Computed values

[transition-state theory on HSE06-D3(BJ)//r2SCAN+rVV10 (no better than guessing on published processes)] clean Si(100)-p(2×2) with buckled dimers vs. amorphous HfO2 with 6.7 OH/nm², initial uptake of PH3 with no inhibitor, precursor at 10 Pa (remark: r2SCAN+rVV10 missed its lab check on sticking probabilities; first steps on ideal surfaces, not a film's selectivity; one patch of a glass that a learned potential made; the limits are for a further step that takes 1 s or no time; this approach missed its lab check on selectivity; uptake on HfO2 may be too low; uptake on bare Si may be too low): lower bound on log10 of the uptake rate on bare silicon relative to HfO2 at 400 °C = 4.6, lower bound on log10 of the uptake rate on bare silicon relative to HfO2 at 500 °C = 2.8, lower bound on log10 of the uptake rate on bare silicon relative to HfO2 at 600 °C = 1.1, upper bound of log₁₀ of the uptake rate on bare silicon relative to HfO2 at 400 °C = 15.7, upper bound of log₁₀ of the uptake rate on bare silicon relative to HfO2 at 500 °C = 15.1, upper bound of log₁₀ of the uptake rate on bare silicon relative to HfO2 at 600 °C = 13.7